Computed values

Task: estimate the r²SCAN+U result for the (0 0 1) surface of copper iron molybdenum oxide CuFeMo2O8 (C2/c, no. 15) (on: cation).
Answer: adsorption energy of H2O on a metal or metalloid ion -1.21 eV, adsorption energy of NH3 on a metal or metalloid ion -1.61 eV and adsorption energy of H2O on a metal or metalloid ion less that of NH3 0.40 eV

Task: estimate the r²SCAN+U result for the (0 0 1) surface of zinc nickel technetium oxide ZnNiTcO4 (C2221, no. 20) (on: cation) (remark: with the H2O split).
Answer: adsorption energy of H2O on a metal or metalloid ion -1.39 eV and adsorption energy of CO on a metal or metalloid ion less that of H2O 0.26 eV